DFT results

r2SCAN predicts that Sr2YPd9 in R-3m has a field gradient Vzz (Sr) of 0.04 ×10²¹ V/m², a field gradient Vzz (Y) of 9.06 ×10²¹ V/m² and a field gradient's asymmetry (Y) of 0.00.